Simulation summary

Compound & Space group & Case & Method & Remark & Largest local magnetic moment (spin contribution) [μB] \\
\hline
rhombohedral NiAgCu$_{5}$ & R3m & (11-20)-oriented surface, 3.9 Å film & PBEsol & - & 0.632 \\
rhombohedral NaBi$_{2}$TaO$_{6}$ & R3 & molybdenum substitutional on tantalum, 1 in 4 & r2SCAN+D3(BJ) & doubtful: differences from other cells or methods may come from unequal k-meshes, smearings or other settings & 0.505 \\
orthorhombic Cs$_{2}$AgVS$_{4}$ & Fddd & tin substitutional on vanadium, 25% Sn & GAM & - & 0.086 \\
tetragonal AgNi$_{2}$VS$_{4}$ & P-42m & - & HSEsol & - & 0.928 \\
rhombohedral RbAmO$_{2}$F$_{2}$ & R-3m & (11-20)-oriented surface, 4.2 Å film & LDA+U & - & 3.383 \\
Sr2MnZnO2S2 & Cm & - & r2SCAN & - & 3.906 \\
tetragonal Yb$_{2}$FeS$_{4}$ & I4$_{1}$/amd & - & PBEsol & - & 3.287 \\
trigonal RuCoPbO$_{6}$ & P312 & (11-20)-oriented surface, 5.0 Å film & PBEsol & - & 1.750 \\